First-principles data

Within r2SCAN+rVV10, the etch step H(g) → H (on its neighbour Si), with the surface's Ge-Si parted (the first reaction of H• near the Ge-Si dimer bond of (*Si)2(*SiCl)GeCl) on Si0.5Ge0.5(100) (2×1) reconstruction with one Cl on each atom of the dimers (near the site: one Si atom starts bonded to Cl at 2.04, Ge at 2.38, Ge at 2.39, Ge at 2.46 Å, 1.22 nm² cell) (remark: its electronic state is in doubt; one random arrangement of the alloy) is found to have a ZPE correction to the reaction energy (separated reactants → product) of 0.21 eV.
The reaction GeH4(g) → GeH3* + H* (dissociative adsorption; GeH3 goes to the Al adatom and H to the N rest atom) at an adatom and the nearest rest atom (bare Al and bare N) on clean AlN(000-1) with a 2×2 Al-adatom reconstruction (1.00 nm² cell) was studied in r2SCAN+rVV10 (remark: other bonds change too; the product isn't quite the equation's), where its ZPE correction to the reaction energy, separated reactants → product equals 0.09 eV.
Within r2SCAN+rVV10, the reaction Ge2H6(g) → Ge2H5* + H* (dissociative adsorption) at facing atoms of two dimer rows (bare Si and bare Si) on (2×1) Si(001) at zero adsorbate coverage (2.36 nm² cell) (remark: a state with two lone dangling bonds may have a lower, spin-polarized form) is found to have a ZPE correction to the reaction energy, separated reactants to product of 0.03 eV.
The etch step (*Si)3CH + Cl(g) → (*Si)3C• + HCl(g) (Cl• taking H) on (000-1) face of 4H-SiC with a monolayer of H, one on each top C atom (0.98 nm² cell) was studied in r2SCAN+rVV10 (remark: on the hexagonally stacked one of this polytype's two terraces; without the halogen atom's spin-orbit coupling), where its ZPE correction to the reaction energy (separated reactants → separated products) equals -0.11 eV.
Within r2SCAN+rVV10, the reaction SnCl3* + H* → SnCl2* + HCl(g) (elimination from an adsorbed fragment; the group's Cl leaves with the other site's H) at the two atoms of one dimer (Ge-SnCl3 and Ge-H) on Ge(001)-(2×1) with all other surface sites capped by H (2.56 nm² cell) (remark: the path's product lies well above the lowest; the surface rearranged as it relaxed) is found to have a ΔZPE of reaction (to separated products) of -0.06 eV.
The reaction As-Se + NH3 → As-NH2 + H-Se of one molecule with one As-Se bond in As2Se3 glass (at one 2.41 Å bond picked as typical, with the attacked As bonded to 3 Se, and the leaving Se to 2 As at an angle of 94° to the bond) was studied in r2SCAN+rVV10 (remark: a learned potential made the glass), where its zero-point energy correction to the reaction energy (relative to the free gas and the empty glass) equals -0.03 eV.
Within r2SCAN+rVV10, the etch step *Y + *OH + HF(g) + NH3(g) → *Y-F + H2O(g) + NH3(g) (HF turning OH into H2O, with NH3 as the proton's relay) on hydroxylated bixbyite Y2O3(111), with 3.1 bridging OH per nm² (1.94 nm² cell) is found to have a ZPE correction to the reaction energy (separated reactants → separated products) of 0.02 eV.
The etch step (*N)2SiF2 + H2O(g) → (*N)SiF2(OH) + *NH (H2O breaking the Si-N back bond; once the site has reacted with 1 HF; the site also has a dative bond to *NH2) on β-phase Si3N4 (0001) surface functionalized with fluorine at 6.0 atoms/nm² and NH at 6.0 groups/nm² (1.50 nm² cell) was studied in r2SCAN+rVV10 (remark: other bonds change too), where its zero-point energy correction to the reaction energy relative to the separated reactants equals 0.06 eV.
Within r2SCAN+rVV10, the ligand transfer F* + Ga(CH3)3 → CH3* + GaF(CH3)2, which hands CH3 to a top La atom (originally bonded to 9 F) on LaF3(0001) (1.33 nm² cell) (remark: the ligand ends on another atom) is found to have a ZPE correction to the reaction energy (separated reactants → separated products) of -0.02 eV.
The ligand transfer F* + HBr → Br* + HF, which hands Br to a top Hf atom (originally bonded to 5 F and 3 O) on F-terminated m-HfO2(-111) (18.3 F nm⁻²) (1.31 nm² cell) was studied in r2SCAN+rVV10 (remark: a surface atom is also pulled from its site; other bonds change too; the product has a lower form; the starting site has a lower form; the surface is metastable, as it has a lower form), where its ZPE correction to the reaction energy (separated reactants → separated products) equals 0.04 eV.
Within r2SCAN+rVV10, the ligand transfer F* + B(CH3)3 → CH3* + BF(CH3)2, which hands CH3 to a top Al atom (originally bonded to 3 O and 3 F) on fluorinated α-Al2O3(0001), with 15.3 F per nm² (1.37 nm² cell) (remark: a surface atom is also pulled from its site; the product has a lower form) is found to have a ZPE correction to the reaction energy (separated reactants → separated products) of -0.03 eV.